Q: What does HSE06-D3(BJ)//r2SCAN+rVV10 give for the etch step (*Ge)(*Si)(*SiF)GeF + F2(g) → (*Si)(*SiF)GeF2 + *GeF (F2 breaking the Ge-Ge back bond) on F-terminated Si0.5Ge0.5(100)-(2×1) with one F per dimer atom (reactive Ge (initial bond lengths to F, Si, Si, Ge of 1.75, 2.40, 2.47, 2.43 Å), scission of the 2.43 Å bond, 1.22 nm² supercell) (remark: not checked against measurements; one random arrangement of the alloy)?
A: The E(product) − E(separated reactants) is -5.37 eV.

Q: What does r2SCAN+rVV10//rev-vdW-DF2 give for cyclo[C(CH3)(SiH3)CHCHCHCH]* → (MeCp)* + SiH3* on the Si-terminated ZrSi2(021) surface (axes c < a < b) (remark: not checked against measurements)?
A: The energy of reaction with all species adsorbed separately is -1.12 eV.

Task: estimate the rev-vdW-DF2 result for the dissociation of adsorbed N2O into adsorbed NO and N on Ir(111) with 1.9 preadsorbed Cp ligands per nm² (1.61 nm² of surface per periodic cell) (remark: not checked against measurements; the layer rearranges into a lower form than its reference; the layer has a lower arrangement that the search missed).
Answer: energy of reaction with all species adsorbed separately -1.07 eV

Task: estimate the optB88-vdW//rev-vdW-DF2 result for the reaction CH3OH* → CH3O* + H* on Mo(110) precovered with 6.2 I per nm² (1.12 nm² cell) (remark: not checked against measurements).
Answer: energy of reaction with all species adsorbed separately -1.37 eV

Task: estimate the RPBE//rev-vdW-DF2 result for the reaction H2* → 2 H* on Al-terminated RuAl(100) precovered with 7.4 CH3 per nm² (1.07 nm² of surface per periodic cell) (remark: not checked against measurements; a stray imaginary mode, so a lower structure may lie near).
Answer: energy of reaction with all species adsorbed separately -0.42 eV

Q: What does RPBE//r2SCAN+rVV10 give for the etch step ClF3(g) → Cl (on 1 Ta) + 3 F (each on 1 Ta) (ClF3 breaking its Cl-F bond) on bare cubic TaN(100), distorted (1.54 nm² cell) (remark: not checked against measurements; its electronic state is in doubt; the ideal slab's distortion is peculiar to this cell)?
A: The E(product) − E(separated reactants) is -13.20 eV.

Task: estimate the r2SCAN+rVV10//rev-vdW-DF2 result for *CH2NH2 → *CH2 + *NH2 on the Al-terminated (10-11) facet of Ni2Al3 (remark: not checked against measurements).
Answer: energy of reaction with all species adsorbed separately -1.14 eV

Q: What does rev-vdW-DF2 give for the reaction CH3CHCH2N(CH3)CH3* → CH3CHCHN(CH3)CH3* + H* on Al/Cu-terminated θ-CuAl2(101) (remark: not checked against measurements)?
A: The energy of reaction with all species adsorbed separately is 0.45 eV.

Q: What does r2SCAN+rVV10 give for the reaction CoCp(CO)2 → Co(C5H5)(CO)* + CO* (dissociative adsorption) on bare Ti(0001) (1.19 nm² cell) (remark: not checked against measurements; r2SCAN+rVV10's magnetism here may be an artefact)?
A: The energy of the product relative to the separated reactants is -6.69 eV and the product energy referenced to the separated reactants, at the energetically preferred site found is -7.30 eV.

Task: estimate the RPBE//r2SCAN+rVV10 result for the reaction Cl* + H* → HCl(g) (recombinative desorption) at two neighbouring top atoms (Al-Cl and Al-H) on otherwise H-covered AlN(0001) (H on three top atoms in four, 1.00 nm² cell) (remark: not checked against measurements).
Answer: reaction energy ΔEr to the isolated products 3.47 eV

Q: What does HSE06-D3(BJ)//r2SCAN+rVV10 give for the ligand transfer F* + TiCl4 → Cl* + TiFCl3, which hands Cl to the added Zr atom (originally bonded to 6 F; already with 2 Cl in place of as many F) on β-ZrF4(100) + 1 ZrF4 unit (simulation cell with a 1.54 nm² cross-section parallel to the surface) (remark: not checked against measurements; other bonds change too)?
A: The E_rxn, isolated reactants to isolated products is 0.11 eV and the desorption energy of the product molecule is 0.47 eV.

Task: estimate the rev-vdW-DF2 result for the reaction Al(N(CH3)2)(iPr-amd)* → Al(iPr-amd)* + N(CH3)2* on Al-terminated NiAl(100) (iPr-amd: N,N'-diisopropylacetamidinate) (remark: this method puts whole depositions too far uphill).
Answer: energy of reaction with all species adsorbed separately -0.34 eV

Q: What does RPBE//rev-vdW-DF2 give for the reaction H2* + F* → HF* + H* on Al-terminated D023-ZrAl3(110) (remark: not checked against measurements)?
A: The energy of reaction with all species adsorbed separately is 1.34 eV.

Q: What does HSE06-D3(BJ)//r2SCAN+rVV10 with a CCSD(T) cluster correction give for the reaction O-GaMe2* + AcOH → O-GaMe(OAc)* + CH4 (co-reactant's ligand exchange; following O-H* + GaMe3 → O-GaMe2* + CH4; the grafted Ga is bonded to one O and one OH of the surface) on α-cristobalite SiO2(101) with 4.9 single silanols per nm² (1.63 nm² cell) (remark: not checked against measurements)?
A: The E(separated products) − E(separated reactants) is -1.36 eV and the pre-desorption reaction energy E_rxn (vs. separated reactants) is -1.18 eV.

Q: What does r2SCAN+rVV10 give for the reaction Si-O + HF → Si-F + H-O of one molecule with one Si-O bond in amorphous La2Si2O7 (at one 1.66 Å bond picked as typical, with the attacked Si bonded to 4 O, and the leaving O to 2 Si at an angle of 118° to the bond) (remark: this method missed its lab check on reaction energies; a learned potential made the glass; other bonds change too; the search is unsure in glasses with a metal; the attacked bond doesn't fully break)?
A: The ΔEr with respect to the isolated gas molecule and the empty glass host (exothermic if < 0) is 0.48 eV.

Q: What does optB88-vdW//rev-vdW-DF2 give for the reaction Ni(Me-amd)2* + O* → Ni(CH3NC(CH3)NCH2)(Me-amd)* + OH* on Ni(111) (Me-amd: N,N'-dimethylacetamidinate) (remark: this method puts whole depositions too far uphill)?
A: The energy of reaction with all species adsorbed separately is 0.04 eV.

Q: What does RPBE//rev-vdW-DF2 give for the decomposition of adsorbed SiCl2N(C(CH3)(NCH3))(CH3) to adsorbed N,N'-dimethylacetamidinate and adsorbed SiCl2 over the Co/Si-terminated (110) surface of CoSi2 (Me-amd: N,N'-dimethylacetamidinate) (remark: not checked against measurements)?
A: The energy of reaction with all species adsorbed separately is -0.58 eV.

Task: estimate the ωB97M-V//r2SCAN+rVV10 result for the ligand transfer O* + PCl3 → O-PCl2* + Cl*, which hands Cl to a top Y atom (originally bonded to 5 O) on clean Y2O3(111) slab with the bixbyite structure (simulation cell with a 1.94 nm² cross-section parallel to the surface) (remark: not checked against measurements; the ligand ends on another atom).
Answer: E(product) − E(separated reactants) -3.78 eV and energy change of reaction from isolated reactants to product, best site found -4.26 eV

Q: What does rev-vdW-DF2//r2SCAN+rVV10 give for the reaction O-H* + O-Zr(C5H5)(NMe2)2* → (O)2Zr(C5H5)(NMe2)* + HNMe2 (later ligand exchange; following O-H* + ZrCp(NMe2)3 → O-Zr(C5H5)(NMe2)2* + HNMe2; the grafted Zr is bonded to one O of the surface) on Si(100)-(2×1) with one Si–OH and one Si–H on every dimer (same-side OH ordering along the row) (calculated in a cell of 1.18 square nanometers) (remark: not checked against measurements; may be largely strain)?
A: The ΔE_rxn (to separated products) is 0.04 eV, the reaction energy to the adsorbed products, before desorption is -0.52 eV and the desorption energy of the gaseous byproduct is 0.56 eV.

Q: What does RPBE//rev-vdW-DF2 give for hexafluoroacetylacetonate (hfac*) + O* → CF3C(O)CC(CF3)O* + OH* on Rh(100) (hfac: hexafluoroacetylacetonate) (remark: not checked against measurements)?
A: The energy of reaction with all species adsorbed separately is -0.30 eV.

Q: What does rev-vdW-DF2 on r2SCAN+rVV10 geometries give for the reaction Sr-O + HCl → Sr-Cl + H-O of one molecule with one Sr-O bond in non-crystalline SrTiO3 (at one typical 2.5 Å bond of the attacked SrO8 unit, leaving-group O attached to 1 Ti and 3 Sr, its other bonds at 94°, 106° and 114° to this one) (remark: the same calculation in r2SCAN+rVV10 missed its lab check on reaction energies; a learned potential made the glass; other bonds change too; the search is unsure in glasses with a metal; the molecule falls apart with no barrier; the attacked bond doesn't fully break)?
A: The ΔEr with respect to the isolated gas molecule and the empty glass host (exothermic if < 0) is -0.25 eV.

Q: What does rev-vdW-DF2//r2SCAN+rVV10 give for the reaction Et* → CH2=CH2* + H* (ligand's decomposition on a metal; following C2H6 → Et* + H) on bare Al(111) surface (cell cross-section 1.10 nm² parallel to the surface) (remark: not checked against measurements)?
A: The ΔE_rxn is 1.18 eV and the E_rxn to the product, at the best site located is 0.94 eV.

Task: estimate the RPBE//r2SCAN+rVV10 result for the reaction H* + H* → H2(g) (recombinative desorption) at two bonded surface atoms (Ga-H and N-H) on otherwise bare GaAs(110) (cell cross-section 1.35 nm² parallel to the surface) (remark: not checked against measurements).
Answer: reaction energy ΔEr to the isolated products 0.89 eV, reaction energy to the adsorbed products, before desorption 0.95 eV and desorption energy E_des (gaseous product) -0.06 eV

Q: What does HSE06-D3(BJ)//r2SCAN+rVV10 give for the reaction O-H* + SiCl4 → O-SiCl3* + HCl (first ligand exchange) on hydroxylated anatase TiO2(001) (4.7 terminal OH nm⁻²) (cell cross-section 1.28 nm² parallel to the surface) (remark: not checked against measurements)?
A: The reaction energy ΔE, separated reactants → separated products, at the most favorable site found is -0.67 eV.

Task: estimate the r2SCAN+rVV10 result for the etch step (*Ge)3GeBr + NH3(g) → (*Ge)3Ge(NH2) + HBr(g) (NH3 replacing Br) on Ge(111) with one Br bonded to every outermost Ge atom (simulation cell with a 1.25 nm² cross-section parallel to the surface) (remark: not checked against measurements; other bonds change too).
Answer: E_rxn, isolated reactants to isolated products 0.78 eV, energy of the adsorbed product state with respect to the separated reactants 0.42 eV and desorption energy of the product molecule 0.35 eV

Task: estimate the PBE0-D3(BJ) on r2SCAN+rVV10 geometries result for the reaction B-N + HCl → B-Cl + H-N of one molecule with one B-N bond in amorphous sp²-bonded BN (at one 1.47 Å bond picked as typical, with the attacked B bonded to 3 N, and the leaving N to 3 B at angles of 110° and 122° to the bond) (remark: the same calculation in r2SCAN+rVV10 missed its lab check on reaction energies; the glass is a bond-switching model; the molecule splits at another bond first).
Answer: ΔEr with respect to the isolated gas molecule and the empty glass host (exothermic if < 0) 0.00 eV

Task: estimate the optB88-vdW//rev-vdW-DF2 result for SiH2CH2CHCH2* → SiHCH2CHCH2* + H* on the Ni/Si-terminated NiSi(010) surface (lattice parameters b < a < c) (remark: not checked against measurements).
Answer: energy of reaction with all species adsorbed separately -0.22 eV

Q: What does PBE0-D3(BJ) on r2SCAN+rVV10 geometries give for the reaction La-O + NH3 → La-NH2 + H-O of one molecule with one La-O bond in non-crystalline La2O3 (minimum from a search over such bonds) (remark: the same calculation in r2SCAN+rVV10 missed its lab check on reaction energies; a learned potential made the glass; the search is unsure in glasses with a metal; the attacked bond doesn't fully break)?
A: The ΔEr with respect to the isolated gas molecule and the empty glass host (exothermic if < 0) is -1.09 eV.

Q: What does RPBE//rev-vdW-DF2 give for the Ti(CH3)Cl3 + AlH2 → Ti(CH3)Cl2 + AlH2Cl reaction with all species adsorbed on Al-terminated Al3Ti(110) (remark: this method puts whole depositions too far uphill)?
A: The energy of reaction with all species adsorbed separately is -0.11 eV.

Q: What does r2SCAN+rVV10 give for the reaction Si-Si + H2 → Si-H + H-Si of one molecule with one Si-Si bond in a-SiOₓ (x = 1.75, Si40O70 model) (d(Si–Si) = 2.37 Å, bond selected for a low-lying TS and product, attacked Si bonded to 3 O + 1 Si, leaving Si bonded to 3 O + 1 Si, angles 107°, 110°, 112° to the bond) (remark: this method missed its lab check on reaction energies; the glass is a bond-switching model)?
A: The ΔEr with respect to the isolated gas molecule and the empty glass host (exothermic if < 0) is -0.14 eV.

Task: estimate the r2SCAN+rVV10//rev-vdW-DF2 result for SiH3Cl(ads) → SiH2Cl(ads) + H(ads) on Si-terminated IrSi(011), axes b < a < c, at an F precoverage of 5.1 nm⁻² (1.57 nm² of surface per periodic cell) (remark: not checked against measurements; it may split as it lands).
Answer: energy of reaction with all species adsorbed separately -1.52 eV

Task: estimate the r2SCAN on r2SCAN+rVV10 geometries result for the reaction Si-C + HBr → Si-Br + H-C of one molecule with one Si-C bond in hydrogenated a-SiC containing 42 atom % H (Si40C44H60 supercell) (reacting bond 1.88 Å long, chosen for a low transition-state energy, attacked atom Si bonded to 3 C and 1 Si, leaving atom C bonded to 2 H and 2 Si, angles 111°, 111° and 112° to the bond) (remark: the same calculation in r2SCAN+rVV10 missed its lab check on reaction energies; the glass is a bond-switching model).
Answer: ΔEr with respect to the isolated gas molecule and the empty glass host (exothermic if < 0) -0.36 eV